DFT results

[r²SCAN on an unrelaxed geometry taken from a crystal] gaseous Cr(acac)3, from the crystal with space group P21/c, 4 formula units per primitive cell: energy of the S = 1/2 state relative to the S = 3/2 state = 107 kJ/mol, energy of the S = 5/2 state relative to the S = 3/2 state = 311 kJ/mol